Computed values

## a (110) superlattice of perovskite SrTiO3 and SrSnO3, 1 and 1 cation planes in turn, stress-free, space group P21, pseudocubic axes a ≤ b
r²SCAN+rVV10 results
remark: not checked against measurements
lattice constant a: 3.962 Å
length of lattice vector b: 3.966 Å
lattice constant c: 3.997 Å
V per formula unit: 62.82 Å^3
average M–X–M angle between connected octahedra: 164.1 degrees
largest deviation of α, β or γ from 90°: 0.2 degrees

## clean Cu(111) surface, Ga atom (bonded to 3 Cu of the surface) of reacted GaI3 (split into GaI (on Cu) and 2 × I (on Cu)), coverage 1.14 per nm²
PBEsol ΔSCF on r²SCAN+rVV10 geometries results
remark: its lab check passed, but had no case like this; its calibration, in a metal, may not carry over; other products may be lower
BE(Ga 2p3/2) relative to the Fermi edge with single-line experimental calibration: 1116.60 eV

## interstitial Mo in amorphous Na2Si2O5, mean over cells' lowest sites
HSE06 on r²SCAN geometries results
remark: not checked against measurements; a learned potential made the glass
(+3/+2) level relative to the valence band maximum: 2.45 eV
(+2/+1) level relative to the valence band maximum: 3.69 eV
(+1/0) level relative to the valence band maximum: 3.87 eV

## a shorted capacitor of polar (Pca21) Hf0.5Zr0.5O2 (111) between Rh(111) electrodes, 6 cation planes thick, ordered alloy, fcc Rh strained to fit the film, abrupt single-domain model, polarization counted from cubic fluorite, with 1/2 O added and 1/2 H added for each outermost cation at its top interface, polarized toward the top interface
RPBE on r²SCAN+rVV10 geometries results
remark: not checked against measurements
Δ(E_CBM − EF) at the top interface relative to the stoichiometric termination: 0.36 eV